DFT results

With TASK, we obtain for a vacant In site near the interface of HfO2 with In-terminated InAs(001) (1.0 Å into the InAs from interface 2, the lower cation-terminated (001) face of InAs against HfO2, at a site bonded to 2 As + 2 O) (remark: one site in one model; one charge is only metastable; the defect moves or rebonds away from this site; the same calculation in HSE06 missed its lab check) a Fermi level position above the InAs VBM where the stable charge state changes between +2 and +1 of -0.17 eV, a Fermi level position above the InAs VBM where the stable charge state changes between +1 and 0 of 0.71 eV, a Fermi level position above the InAs VBM where the stable charge state changes between +1 and -1 of 0.67 eV and a Fermi level position above the InAs VBM where the stable charge state changes between 0 and -1 of 0.64 eV.
With HSE06-D3(BJ)//r²SCAN+rVV10, we obtain for the etch step (*Si)(*SiH)SiBr2 + HBr(g) → (*SiH)SiBr3 + *SiH (HBr breaking the Si-Si back bond; once the site has reacted with 1 HBr) on Si(110) with a monolayer of H (one on each outermost Si atom) (1.25 nm² cell) (remark: r2SCAN+rVV10 missed its lab check on barriers; a lower path may exist) an activation energy from the adsorbed state of 1.93 eV, a TS energy relative to isolated reactants of 1.62 eV and an activation energy of the reverse reaction of 3.60 eV.
With r²SCAN with a full core hole, we obtain for an O atom (neighbours Ga at 1.92 Å (which has 6 O), In at 2.03 Å (4 O), In at 2.20 Å (6 O); 3.03 Å from the defect) at an O vacancy (charge 0; the missing O was bonded to 1 In and 2 Ga; nearest metals In at 1.3 Å, Ga at 1.6 Å, In at 3.5 Å, Ga at 3.5 Å and Ga at 3.5 Å) in amorphous In-Ga oxide (In:Ga = 1:1) (remark: such values missed their lab check; a learned potential made the glass; includes a lasting rearrangement of the glass) a ΔE_onset (O K-edge XAS, relative to the same atom without the defect) of -1.14 eV and an O K-edge absorption centroid shift relative to the same atom without the defect of 0.07 eV.
Calculations on a Ga dangling bond (backed by three N) with Ge in place of the Ga near the interface of HfO2 on GaN(0001) (0.7 Å into the GaN from interface 1, the Ga face, (0001), of GaN against HfO2) with HISS (remark: one site in one model; shallow levels aren't counted) yield a most stable defect charge state with the Fermi energy at the valence-band maximum of GaN of 2 e and a lowest-energy charge state with the Fermi level at the GaN CBM of 0.00 e.